DFT results

According to HSEsol, the (110) face of Ti₂Nb₃N₅ in No. 139 (4.3 Å thick film) has a work function φ of 2.64 eV.

According to r²SCAN, the (110) face of Pd₅Ag₃ in No. 69 (4.5 Å thick film) has a work function φ of 4.98 eV.

At the PBEsol level, the (10-11) face of Mg₆PtAg₂ in No. 164 (14.7 Å thick film) shows a work function φ of 3.42 eV.

At the r²SCAN+SOC level, the (100) face of ZrNi₂Al₅ in No. 139 (8.0 Å thick film) shows a work function φ of 4.43 eV.